Calculated properties

MACE-MPA-0+D3(BJ) (machine-learned potential) run on CdZnGa4O8 (space group F-43m), +1.2% uniaxial strain along [110] finished: elastic strain energy = 0.824 meV atom⁻¹, stress along the uniaxial loading direction (positive for tension) = 1.971 GPa
DFT-PBEsol run on Ru4GeSi3 (space group R3, no. 146) finished: volume per atom = 13.2 A^3/atom